compound	symmetry	case	theory	remark	result
InGaZnO4 (amorphous, low density, 5.53 g/cm³)	-	O atom (neighbours Ga at 1.78 Å (which has 4 O), Ga at 1.79 Å (4 O); 2.94 Å from the defect) at interstitial H (charge -1; as H on metal; nearest metals Ga at 1.5 Å, Ga at 2.7 Å, Ga at 2.8 Å, Ga at 3.2 Å and Zn at 3.3 Å)	LAK ΔSCF on r²SCAN geometries	not checked against measurements; a learned potential made the glass; usually not the lowest form at this charge; includes a lasting rearrangement of the glass; without the cell's charged background, about 0.2 eV higher per unit of positive charge	O 1s XPS binding energy shift vs. the mean over O atoms in the defect-free film -0.84 eV
rhombohedral LaAlO3	R-3c	Ca on La's site, in its lowest form at each charge	HSE	rough, as the host's stress is far from linear; the supercell may bias an open shell's anisotropy; not checked against measurements	slope of the defect formation energy versus biaxial strain in the (001) plane (tensile positive) for charge state 0 32 meV/%; strain derivative of the defect formation energy for uniaxial stress along [100] (tensile strain positive), charge state 0, minimum over defect orientations -50 meV/%; highest slope of formation energy vs. tensile strain among defect orientations, uniaxial stress along [100], charge 0 40 meV/%
single Os adatom on the Pd(100) surface	-	-	r²SCAN+rVV10	this method missed its lab check on barriers; the adatom is metastable, as it's lower once it enters or rearranges the surface; the slab's magnetism may be an artefact	lowest hopping diffusion barrier 1.370 eV; surface exchange barrier 0.418 eV
(101)-oriented alpha-cristobalite SiO2 with 4.9 Q3 Si-OH surface sites per nm²	-	band of the O-H stretch of OH bonded to Si (one mode per cell) at the reacting site before the step O-SiMe3* + InMe3 → O-InMe2* + SiMe4 (earlier: SiMe3(NMe2) binds at O-H and loses NMe2 as HNMe2), computational cell 1.6 nm² in area	GGA-PBEsol	-	mean length of the bonds involved in the stretch 0.975 Å
a single Mn adatom at a B step (with a triangular microfacet) of Pt(111)	-	-	GGA-PBEsol	-	d_NN(Pt) at the step foot 2.49 Å; Bader partial charge at the base of the step 0.87 e; Hirshfeld local magnetic moment magnitude at the bottom of the step 4.18 μB
pristine Re(0001)	-	ordered monolayer of the thiol C4H10S (R-SH → RS* + ½ H2, R = butyl), surface density 3.81 molecules per nm², 1 in each cell	rev-vdW-DF2	this kind of calculation missed its lab check; such changes were mostly too negative	work function shift relative to the uncoated surface -2.13 eV
MgO	-	Al substitutional on Mg neighboring H at an interstitial site, charge +1, spin 1/2, about Cs symmetry, nucleus: Al with 6 O at 1.89 to 1.99 Å, part of the defect, 3.5 Å from the atom with the most spin	DD-PBE0 on HSE06 geometries	this charge is never the stable one; the isotropic part lacks core polarization	²⁷Al isotropic hyperfine coupling constant 7.74 MHz; ²⁷Al anisotropic hyperfine constant b (A∥ = a + 2b) 1.01 MHz
β-Si3N4(0001) slab with 6.0 NH2 and 6.0 NH surface sites per nm²	-	reaction N-SiH(NMe2)2* + NH3 + NH3 → N-SiH(NH2)(NMe2)* + HNMe2 + NH3 (co-reactant's ligand exchange; following N-H* + SiH(NMe2)3 → N-SiH(NMe2)2* + HNMe2; the grafted Si is bonded to one NH of the surface), simulation box cross-sectional area: 1.50 nm2	transition-state theory on HSE06-D3(BJ)//r²SCAN+rVV10	r2SCAN+rVV10 missed its lab check on barriers	log_10 k(100 °C) for barrier crossing by the adsorbed reactant (k in s⁻¹) -11.8; log_10 k(200 °C) for barrier crossing by the adsorbed reactant (k in s⁻¹) -7.4; log_10 k(300 °C) for barrier crossing by the adsorbed reactant (k in s⁻¹) -4.6; log_10 k(400 °C) for barrier crossing by the adsorbed reactant (k in s⁻¹) -2.6
4H-SiC	-	W substitutional on C, polytype 4H, h site, charge q = +2, relaxed off-site into a configuration resembling W_i–V_C	r²SCAN	-	interatomic distance between W and the 3rd through 4th nearest of the carbon atoms neighboring it or its unrelaxed position 2.41 Å; longitudinal spring constant between tungsten and its 3rd through 4th nearest carbon atoms among the neighbors of its relaxed and initial positions 3.5 eV/Å²; length of the 4th to 5th shortest W···Si contacts among Si atoms neighboring W or its site before relaxation 2.49 Å; W–Si stretching force constant for the 4th to 5th nearest Si among the neighbors of W and of its initial site 8.3 eV/Å²; interatomic distance between W and the 6th nearest of the silicon atoms neighboring it or its starting position 3.30 Å; W–Si bond-stretching force constant (6th closest Si atom among the neighbours of W and of its original site) -2.5 eV/Å²
Ga substituting for Si near the SiO2/Al0.25Ga0.75N interfaces on both polar faces	-	1.8 Å into the amorphous SiO2 from interface 1, the metal face, (0001), of Al0.25Ga0.75N against SiO2, at a site bonded to 4 O, Fermi level at the VBM of Al0.25Ga0.75N, against α-Ga and Si	r²SCAN	one site in one model; not checked against measurements	formation energy for a defect charge of +1 5.08 eV; formation energy for a defect charge of 0 5.05 eV; formation energy for a defect charge of -1 5.56 eV
amorphous Ga-Zn oxide (Ga:Zn = 1:2)	-	O atom (bonded to 1 Ga and 2 Zn; 3.60 Å from the defect) at an O vacancy holding one H (charge +1; as H on metal; the missing O was bonded to 1 Ga and 3 Zn; nearest metals Ga at 1.9 Å, Zn at 2.0 Å, Zn at 2.5 Å, Zn at 2.6 Å and Zn at 3.5 Å)	HSE06 on r²SCAN geometries	such values missed their lab check; a learned potential made the glass	¹⁷O QCC (C_Q) 4.73 MHz
the first intermediate in the aqueous cleavage of the Si-Si bond of Si(OH)2-Si on an edge of a ten-atom cage cut from silicon and capped with H, as on a (100) face (a cluster model of silicon) by HF2⁻ with NH4⁺	-	3 further explicit waters, etchant at 1 mol/L, its parts already together, associative path; at this point: adduct	ωB97M-V/SMD//B3LYP-D4	-	bond order (Wiberg) of the Si–Si linkage to the departing fragment 0.88; intrinsic atomic orbital (IAO) charge on the Si center 1.18 e; partial charge on the leaving silicon from intrinsic atomic orbital analysis -0.03 e; Wiberg bond index of the newly formed Si–F bond 0.41